Calculated properties

r2SCAN+rVV10 predicts that an antimony atom occupying a tin lattice site (Sb_Sn) in ZnAl2SnO6 in R3, no. 146 (1 out of 4) has a M_tot per cell of 1 Bohr magnetons and a largest on-site spin moment of 0.188 Bohr magnetons.
DFT-PBEsol predicts that the neutral molybdenum vacancy (V_Mo) (next to 5 S and 1 Te) in a sheet of Mo3S5Te (27 atoms per supercell) (remark: doubtful: the moment doesn't fit the electron count, so bands are partly filled on this k-mesh) has a M_tot per cell of 1.5 Bohr magnetons and a largest on-site spin moment of 0.229 Bohr magnetons.
DFT-PBEsol gives the neutral zinc vacancy (V_Zn) (site 1 of 3) in 6H-ZnS (36 atoms per supercell) (remark: doubtful) a M_tot per cell of 0.230 Bohr magnetons and a largest on-site spin moment of 0.032 Bohr magnetons.
r2SCAN+D3(BJ) gives neutral interstitial lithium (Li_i) in Ba2Lu2O5 in Ima2, no. 46 (36 atoms per supercell) a M_tot per cell of 1 Bohr magnetons and a largest on-site spin moment of 0.024 Bohr magnetons.
MS-B86bl gives a strontium atom occupying a titanium lattice site (Sr_Ti) in Ti3Al in P63/mmc, no. 194 (1 out of 18) a M_tot per cell of 2.018 Bohr magnetons and a largest on-site spin moment of 0.310 Bohr magnetons.
HSE06+D3(BJ) gives the neutral carbon vacancy (V_C) in HgC4N2H4Br2 in C2/m, no. 12 (26 atoms per supercell) (remark: doubtful: the cell's symmetry or starting geometry may have kept it from a lower structure) a M_tot per cell of 2 Bohr magnetons.
DFT-r2SCAN gives a cobalt atom occupying a gold lattice site (Co_Au) in Ba5Au2O8 in I4/mmm, no. 139 (1 out of 4) a M_tot per cell of 2 Bohr magnetons and a largest on-site spin moment of 1.686 Bohr magnetons.
DFT-PBEsol gives a neutral Cl vacancy in PdFeCl4 in I-4 (24-atom cell) a M_tot per cell of 17 Bohr magnetons and a largest on-site spin moment of 3.422 Bohr magnetons.
DFT-PBEsol predicts that the neutral arsenic vacancy (V_As) in Al4PAsSb2 in I-4, no. 82 (40 atoms per supercell) (remark: doubtful: the moment doesn't fit the electron count, so bands are partly filled on this k-mesh) has a M_tot per cell of 0.556 Bohr magnetons and a largest on-site spin moment of 0.026 Bohr magnetons.
r2SCAN+D3(BJ) predicts that the neutral oxygen vacancy (V_O) (next to 1 Nb) in La2NbO5 in I4/m, no. 87 (32 atoms per supercell) (remark: doubtful) has a M_tot per cell of 0.500 Bohr magnetons and a largest on-site spin moment of 0.122 Bohr magnetons.
r2SCAN+D3(BJ)-ATM gives a bismuth atom occupying a selenium lattice site (Bi_Se) (site 3 of 4) in In8Te3Se4S in P3m1, no. 156 (1 out of 12) (remark: doubtful: the moment doesn't fit the electron count, so bands are partly filled on this k-mesh) a M_tot per cell of 0.556 Bohr magnetons and a largest on-site spin moment of 0.101 Bohr magnetons.
rVV10 predicts that a nitrogen atom occupying a selenium lattice site (N_Se) (site 2 of 2) in W3Se2Te4 in P3m1, no. 156 (1 out of 8) (remark: doubtful: the moment doesn't fit the electron count, so bands are partly filled on this k-mesh) has a M_tot per cell of 0.670 Bohr magnetons and a largest on-site spin moment of 0.088 Bohr magnetons.